orthorhombic Sr6In2Ga [No. 69] was studied in r²SCAN, where its 5s-projected electron count per In site in the occupied bands equals 1.7, its centroid of the occupied In 5s PDOS (EF = 0) equals -5.14 eV, its 5p-projected electron count per In site in the occupied bands equals 3.0, its centroid of the occupied In 5p PDOS (EF = 0) equals -1.20 eV, its 4s-projected electron count per Ga site in the occupied bands equals 1.7 and its centroid of the occupied Ga 4s PDOS (EF = 0) equals -5.69 eV. rhombohedral Tl2Zn3TcF12 [No. 166] was studied in r²SCAN, where its Vzz at the Tc nucleus equals 0.75 ×10²¹ V/m², its EFG asymmetry parameter η at the Tc site equals 0.00, its absolute value of the nuclear quadrupole coupling constant of technetium equals 2.34 MHz and its maximum technetium nuclear quadrupole resonance (NQR) frequency equals 0.390 MHz. Within r2SCAN+rVV10, tetragonal RbLiMgPo2 [No. 119] is found to have an average QTAIM charge of Rb of 0.80 e, an average QTAIM charge of Li of 0.87 e, an average QTAIM charge of Mg of 1.56 e and an average QTAIM charge of Po of -1.61 e. Within r²SCAN, monoclinic AuInAs2 [No. 10] is found to have a 5d-projected electron count per Au site in the occupied bands of 9.5, a centroid of the occupied Au 5d PDOS (EF = 0) of -5.29 eV, a 5s-projected electron count per In site in the occupied bands of 1.5, a centroid of the occupied In 5s PDOS (EF = 0) of -4.69 eV, a 5p-projected electron count per In site in the occupied bands of 1.5 and a 4s-projected electron count per As site in the occupied bands of 1.7.